compound & symmetry & method & heat of formation [eV atom⁻¹] \\
\hline
Ga4B2As3Sb3 & P3m1 & PET-OMat-S (machine-learned potential) & 0.2 \\
LaInGa & P3m1 & BEEF-vdW & -0.5 \\